Computed values

crystal	case	functional	remark	result
zircon-type ZrSiO4	La_Zr-H_i associate, charge -1, spin 1/2, about C1 symmetry, nucleus: O with 1 H at 0.99 Å, 1 Si at 1.68 Å, 1 Zr at 2.36 Å and 1 La at 2.57 Å, 2.36 Å from the atom with the most spin	DD-PBE0 on HSE06 geometries	this charge is never the stable one; the sign means little, as η is near 1	quadrupole coupling eQVzz/h of ¹⁷O -6.29 MHz
Si(001)-2×1 surface without adsorbates	band of the rock of SiH2 bonded to Cl and Ge (one mode per cell) at the reacting site after the step SiH3Cl(g) → SiH2Cl* + H* (at neighbouring atoms of two dimers in one row (bare Si and bare Ge)), 2.4 nm² surface cell	r2SCAN+rVV10	the product may have lower forms	share of the named motion in the band 79 %